Simulation summary

| formula | symmetry | system | functional | remark | total magnetization of the cell [Bohr magnetons] | largest atomic spin magnetic moment [Bohr magnetons] |
|---|---|---|---|---|---|---|
| monoclinic NO2SrTa | C2/m | V_O (q = 0) (site 4 of 4), 40-atom supercell | PBEsol | doubtful: the moment doesn't fit the electron count, so bands are partly filled on this k-mesh | 0.814 | 0.049 |
| rhombohedral ordered Ge0.7Si0.3 | R3m | Mn_Si (site 2 of 3), Mn doping level: 11.1% | PBE+rVV10L | doubtful: the moment doesn't fit the electron count, so bands are partly filled on this k-mesh | 3.446 | 3.304 |
| orthorhombic IrS2 | Pnma | P_S (site 4 of 4), substitution level 1/32 | r2SCAN | - | 1 | 0.242 |
| monoclinic ordered SnS1.25Se0.75 | Pm | Nb_Sn (site 1 of 4), Nb doping level: 12.5% | PBE+D3(BJ) | doubtful: the moment doesn't fit the electron count, so bands are partly filled on this k-mesh | 0.556 | 0.163 |